According to r²SCAN+rVV10, Pd_4 cluster adsorbed on Rh(111) (unreacted with the surface) (remark: this method missed its lab check; a larger cell may hold a lower, longer shape; the slab's magnetism may be an artefact) has an energy of the heaped or upright form less the flat-lying form of 1.40 eV.

At the rev-vdW-DF2 level, a 6-atom Bi cluster on the β-Si3N4(10-10) surface with NH2 and NH groups at 4.5 and 4.5 per nm², respectively (unreacted with the surface) (remark: the same calculation in r2SCAN+rVV10 missed its lab check) shows an energy of the heaped or upright form less the flat-lying form of -1.69 eV.

According to HSE06+D3(BJ)//r²SCAN+rVV10, Mg_6/InP(110) (clean surface) (unreacted with the surface) (remark: the same calculation in r2SCAN+rVV10 missed its lab check; a larger cell may hold a lower, longer shape; the flat form isn't level) has an energy of the heaped or upright form less the flat-lying form of 0.55 eV.

According to r²SCAN+rVV10, a 5-atom Zn cluster on bare Ge(100), with buckled dimers (p(2×2)) (unreacted with the surface) (remark: this method missed its lab check) has an energy of the heaped or upright form less the flat-lying form of 1.29 eV.

At the HSE06+D3(BJ)//r²SCAN+rVV10 level, Sn_4/GaAs(110) (clean surface) (unreacted with the surface) (remark: the same calculation in r2SCAN+rVV10 missed its lab check; the flat form isn't level) shows an energy of the heaped or upright form less the flat-lying form of 0.22 eV.

At the r²SCAN+rVV10 level, the Nb_3 cluster supported on bare rutile TiO2(110) (unreacted with the surface) (remark: this method missed its lab check; rests on an intact structure that is metastable against reacting with the surface; depends on the slab's thickness) shows an energy of the heaped or upright form less the flat-lying form of 1.48 eV.

According to r²SCAN+rVV10, Mg_3/GaN(10-10) (clean surface) (unreacted with the surface) (remark: this method missed its lab check) has an energy of the heaped or upright form less the flat-lying form of 0.62 eV.

At the PBEsol level, Mg_4 cluster on an h-BN monolayer (unreacted with the surface) (remark: the same calculation in r2SCAN+rVV10 missed its lab check; a larger cell may hold a lower, longer shape) shows an energy of the heaped or upright form less the flat-lying form of -0.67 eV.

At the PBEsol level, Zn ad-cluster of 4 atoms on a freestanding MoS2 sheet one layer thick, lacking one in 16 of its top S atoms (unreacted with the surface) (remark: the same calculation in r2SCAN+rVV10 missed its lab check; the flat form isn't level) shows an energy of the heaped or upright form less the flat-lying form of -0.12 eV.

At the r²SCAN+rVV10 level, Co_3 on unpassivated Si(100) p(2×2) (buckled-dimer reconstruction) (unreacted with the surface) (remark: this method missed its lab check; an atom lies within the surface; rests on an intact structure that is metastable against reacting with the surface; the flat form isn't level) shows an energy of the heaped or upright form less the flat-lying form of 0.24 eV.

At the PBEsol level, a 2-atom Ir cluster on the bare m-WO3(001) surface (unreacted with the surface) (remark: the same calculation in r2SCAN+rVV10 missed its lab check; an atom lies within the surface) shows an energy of the heaped or upright form less the flat-lying form of 0.65 eV.

According to rev-vdW-DF2, Nb_5/MgO(100) (clean surface) (unreacted with the surface) (remark: the same calculation in r2SCAN+rVV10 missed its lab check; the flat form isn't level) has an energy of the heaped or upright form less the flat-lying form of -0.99 eV.

According to r²SCAN+rVV10, In_3/NiAl(110) (clean surface) (unreacted with the surface) (remark: this method missed its lab check) has an energy of the heaped or upright form less the flat-lying form of 0.82 eV.

According to r²SCAN+rVV10, a 5-atom Fe cluster on Cu(111) (unreacted with the surface) (remark: this method missed its lab check) has an energy of the heaped or upright form less the flat-lying form of 0.00 eV.

At the rev-vdW-DF2 level, a 4-atom Rh cluster on the bare m-ZrO2(-111) surface (unreacted with the surface) (remark: the same calculation in r2SCAN+rVV10 missed its lab check) shows an energy of the heaped or upright form less the flat-lying form of -0.67 eV.

At the PBEsol level, a 3-atom Mg cluster on θ-TaN(0001), with a full layer of NH in the places of the next N (unreacted with the surface) (remark: the same calculation in r2SCAN+rVV10 missed its lab check; rests on an intact structure that is metastable against reacting with the surface; an idealized termination) shows an energy of the heaped or upright form less the flat-lying form of 0.32 eV.